{"formula": "amorphous SiO2 surface with 1.4 free OH/nm²", "case": "etch step (*O)SiF3 + HF(g) → *OH + SiF4(g) (HF breaking the last Si-O back bond; once the site has reacted with 2 HF), Si site with initial Si-F bond lengths of 1.56, 1.57 and 1.58 Å and Si-O of 1.59 Å, cleavage of the 1.59 Å bond, 1.45 nm² surface cell", "xc": "rev-vdW-DF2//r2SCAN+rVV10", "remark": "r2SCAN+rVV10 missed its lab check on barriers; one patch of a glass that a learned potential made; one site of one small amorphous model; the surface is metastable, as it has a lower form", "activation barrier (from the adsorbed state) [eV]": 1.04, "transition-state energy (relative to the separated reactants) [eV]": 0.60, "reverse barrier (from the adsorbed products) [eV]": 0.78, "overall barrier (largest rise from any state to a later one, desorption included) [eV]": 1.04}
{"formula": "hydrogen-terminated silicon (111) with one Si-H bond per top-layer atom", "case": "etch step (*Si)GeH(OH)2 + HCl(g) → *SiH + GeHCl(OH)2(g) (HCl breaking the last Ge-Si back bond), 1.15 nm² slab model", "xc": "HSE06-D3(BJ)//r2SCAN+rVV10", "remark": "r2SCAN+rVV10 missed its lab check on barriers", "activation barrier (from the adsorbed state) [eV]": 1.67, "transition-state energy (relative to the separated reactants) [eV]": 1.27, "reverse barrier (from the adsorbed products) [eV]": 1.72}